Computed values

YZrSe3 in P21/m by r²SCAN -> min. internuclear distance 2.645 Å